First-principles data

CuAu-ordered Ga0.5Al0.5As (P-4m2, tetragonal), K in an interstitial position, ordered phase of the alloy
functional: HSE
remark: this charge state isn't settled
distance from the K atom to its nearest neighbour, As (charge -1): 2.87 Å